formula & symmetry & system & functional & remark & result & measured \\
\hline
NbZr$_2$CrN$_4$ & I$\bar{4}$m2, tetragonal & spins antiparallel between neighbouring (001) planes & OFR2 & doubtful: it includes the strain energy of another functional's geometry & energy relative to the FM-initialized state -32.65 meV per Cr atom & - \\
W6Ni7 & R-3m & +1% biaxial strain in the (0001) plane & r²SCAN & - & average volume per atom 12.9 Å^3/atom & - \\
iron platinum & Pmma, orthorhombic & - & optB88-vdW & - & magnetic moment 0.00 Bohr magnetons per atom & FePt (L1_0, P4/mmm): saturation moment per atom = 1.7 μB (approximate value, magnetometry) \\
Ca$_8$Te$_3$SeH$_8$ & C2/m, monoclinic & - & r²SCAN & doubtful: it includes the strain energy of another functional's geometry & ΔH$_f$ -1.16 eV atom⁻¹ & - \\